Computed values

We ran B3LYP-D4/C-PCM with 12 explicit outer waters on aqueous [RuI(H2O)5]⁺ (octahedral, singlet) and found that its mean bond length ⟨Ru–I⟩ is 2.783 Å, its average ruthenium–water bond length is 2.156 Å, its count of donated hydrogen bonds to outer-sphere water is 9 and its number of hydrogen bonds donated to the solute by outer-shell water molecules is 4.